Task: estimate the r2SCAN with half a core hole result for an O atom (of a hydroxyl; neighbours Ga at 2.01 Å (which has 5 O), Ga at 2.07 Å (5 O); H at 0.974 Å; 0.97 Å from the defect) at interstitial H (charge +1; as a hydroxyl; nearest metals Ga at 2.5 Å, Ga at 2.6 Å, Ga at 2.6 Å, Ga at 3.2 Å and Ga at 3.3 Å) in non-crystalline Ga2O3 (remark: such values missed their lab check; a learned potential made the glass).
Answer: shift of the onset of the O K-edge absorption (relative to the same atom without the defect) 1.37 eV and shift of the centroid of the O K-edge absorption (relative to the same atom without the defect) 0.95 eV

Task: estimate the ωB97M-V//r2SCAN+rVV10 result for the etch step *AlCl + *OH + HCl(g) → *AlCl-Cl + H2O(g) (HCl turning OH into H2O) on chlorinated α-Al2O3(0001), with 5.1 terminal Cl and 5.1 bridging OH per nm² (simulation cell with a 1.37 nm² cross-section parallel to the surface) (remark: not checked against measurements; the product is barely a minimum).
Answer: reaction energy (from the separated reactants to the adsorbed products, before desorption) 1.37 eV

Task: estimate the r2SCAN+rVV10 result for a gain peak (mostly the antisymmetric Si-N stretch of N bonded to Hf and two Si) in the infrared difference spectrum (after less before, reacting groups only, field normal to the surface, 20 cm-1 line width) of the step N-H* + Hf(OMe)4 → N-Hf(OMe)3* + MeOH on (0001)-oriented β-Si3N4 with 6.0 NH2 and 6.0 NH surface species per nm² (cell covering 1.5 square nanometres) (remark: such values missed their lab check in r2SCAN+rVV10; the product may have lower forms).
Answer: harmonic wavenumber 1081 cm-1

Task: estimate the harmonic transition-state theory on rev-vdW-DF2 result for the reaction Ir(CH2CHCHCH2)(Cp)* + O* → Ir(CH2CHCHCH2)* + cyclo[CH(O)CHCHCHCH]* on Ir(211) (remark: this method missed its lab check on barriers; the barrier may be far too high, as the path may not begin at the reactant's lowest pose; DFT didn't follow the whole path).
Answer: log10 of the forward rate constant in s⁻¹ (200 °C, per site at unit coverages) -25.0, log10 of the forward rate constant in s⁻¹ (300 °C, per site at unit coverages) -18.5, log10 of the forward rate constant in s⁻¹ (400 °C, per site at unit coverages) -13.8 and log10 of the backward rate constant in s⁻¹ (300 °C, per site at unit coverages) -26.0

Q: What does rev-vdW-DF2 give for an ordered monolayer of the thiol C4H10S (R-SH → RS* + ½ H2, R = butyl) on Cu(100) (clean surface) (molecules packed at 5.26 per nm², 2 to a cell) (remark: not checked against measurements; without the metal adatoms that real thiolates bind)?
A: The reaction energy per molecule (from the uncoated surface and the gas, negative if favourable) is -1.65 eV and the reaction energy per area (from the uncoated surface and the gas, negative if favourable) is -8.7 eV/nm².

Task: estimate the r2SCAN+rVV10 result for the reaction N-H* + SiMe3(NMe2) → N-SiMe3* + HNMe2 (SiMe3(NMe2) = (dimethylamino)trimethylsilane) on amorphous Si2N2O with 1.7 NH2, 3.4 OH and 3.4 NH per nm² (1.18 nm² cell) (remark: this method missed its lab check on barriers; its edge-sharing tetrahedra may be unusually reactive; one patch of a glass that a learned potential made; the slab has a lower form).
Answer: activation barrier (from the adsorbed state) 1.19 eV and transition-state energy (relative to the separated reactants) 0.38 eV

Task: estimate the PBEsol (partly with r2SCAN force constants) + T-matrix and Boltzmann transport result for the F_As defect in ZB gallium monoarsenide (charge state +2, off-center F, free-carrier scattering neglected, defect concentration 1×10²⁰ cm⁻³) (remark: the same calculation in r2SCAN missed its lab check on dopants that give free carriers; the defect's scattering is probably a little low).
Answer: mean phonon-defect scattering rate from the force-constant change alone (0.5 THz) 0.26 ns⁻¹, mean phonon-defect scattering rate from the force-constant change alone (1 THz) 7.2 ns⁻¹, mean phonon-defect scattering rate from the force-constant change alone (1.5 THz) 96 ns⁻¹, mean phonon-defect scattering rate from the force-constant change alone (2 THz) 76 ns⁻¹, mean phonon-defect scattering rate from the force-constant change alone (3 THz) 70 ns⁻¹ and mean phonon-defect scattering rate from the force-constant change alone (4 THz) 71 ns⁻¹

Task: estimate the HISS result for an O vacancy with added NH near the interface of amorphous Al2O3 on amorphous InGaZnO4 (0.4 Å into the amorphous Al2O3 from interface 2) (remark: one site in one model; includes a wider rearrangement of the stack; an unsure charge correction; a lower structure may be missing; not checked against measurements).
Answer: binding energy (positive if bound) relative to a free NH radical (Fermi level at the CBM of amorphous InGaZnO4) 4.64 eV

Task: estimate the DFT (r2SCAN) result for a Zn atom (neighbours O at 1.94, 2.02 and 2.02 Å; H at 1.80 Å; nearest metal Ga at 2.78 Å; 1.8 Å from the defect) at an O vacancy holding one H (charge 0; as H on metal; the missing O was bonded to 2 Ga and 1 Zn; nearest metals Ga at 1.7 Å, Ga at 2.1 Å, Zn at 2.2 Å, Ga at 3.1 Å and Ga at 3.3 Å) in a-GaZnO (Ga:Zn = 2:1) (remark: a learned potential made the glass; it may ionize in a larger cell; this form is never the stable one in HSE06).
Answer: net s spin on the atom (in its PAW sphere) 0.010 electrons, net p spin on the atom (in its PAW sphere) 0.009 electrons and net d spin on the atom (in its PAW sphere) 0.002 electrons

Q: What does HSE06-D3(BJ)//r2SCAN+rVV10 give for the reaction O-[C4H12NSi]* + MoCl5 → O-MoCl4* + [C4H12NSi]Cl* at a full inhibitor layer of bis(dimethylamino)dimethylsilane (bound by SiMe2(NMe2)2 + H* → SiC4H12N* + C2H7N; 2.0 per nm²) on non-crystalline TiO2 with 4.1 surface OH groups per square nanometer (cell footprint 1.46 nm²) (remark: not checked against measurements; one patch of a glass that a learned potential made)?
A: The transition-state energy (relative to the separated reactants) is -0.05 eV and the reaction energy (from the separated reactants to the adsorbed products) is -1.14 eV.

Q: What does r2SCAN with semicore states give for an O atom (bonded to 1 In, 2 Ga and 1 Zn at 1.91 to 2.20 Å) in amorphous InGaZnO4 (cooled at 270 K/ps) (defect-free, quenched sample 1) (remark: such values missed their lab check; a learned potential made the glass)?
A: The quadrupole coupling C_Q of ¹⁷O is 0.97 MHz.

Task: estimate the hybrid DFT (HSE06) result for a Ge dangling bond (backed by two Si and one Ge) with added H near the interface of SiO2 on relaxed Si0.5Ge0.5(001) (1.4 Å from interface 1 on the Si0.5Ge0.5 side) (remark: one site in one model; shallow levels aren't counted; a lower structure may be missing).
Answer: stable charge across the gap of Si0.5Ge0.5 0.00 e

Q: What does r2SCAN+rVV10//rev-vdW-DF2 give for CH2* dissociation to CH* + H* on Ni-terminated δ-Ni2Si(100) (cell axes ordered b < a < c) (remark: the same calculation in rev-vdW-DF2 missed its lab check)?
A: The activation barrier from the adsorbed reactant is 0.89 eV.

Task: estimate the optB88-vdW//rev-vdW-DF2 result for CH3 adsorbed on Al/Ni-terminated NiAl(110) precovered with 7.5 Cl per nm² (0.94 nm² cell) (remark: the same calculation in rev-vdW-DF2 missed its lab check on clean surfaces).
Answer: adsorption energy (negative if bound) -1.83 eV and change in adsorption energy from the clean surface (positive if weaker) -0.24 eV

Task: estimate the HSE06 on r2SCAN+rVV10 geometries result for polar orthorhombic (Pca21) ZrO2 with Ge on 6.25% of the cation sites (stress-free, one quasi-random Zr30Ge2O64 cell, uniform polarization reversal through the tetragonal structure) (remark: not checked against measurements; the path passes a structure below both polar states).
Answer: switching barrier 16.9 meV per formula unit

Task: estimate the ωB97M-V without VV10//ωB97X-D3(BJ) result for gaseous SiCl2 (name: silicon dichloride).
Answer: dipole moment 1.05 D and mean static electronic polarizability 8.63 Å³